DFT results

r2SCAN+U run on TiCrCuO4 (C2/m, monoclinic) finished: net magnetization = 0.0 μ_B/atom
r2SCAN+U run on W2Mn3O8 (C2/c, monoclinic) finished: net magnetization = 0.0 μ_B/atom
r²SCAN run on Cu4Si (I4/m) finished: net magnetization = 0.0 μ_B/atom
r2SCAN+U run on MnSbO4 (I41md, tetragonal) (remark: the magnetic order is undecided) finished: net magnetization = 0.7 μ_B/atom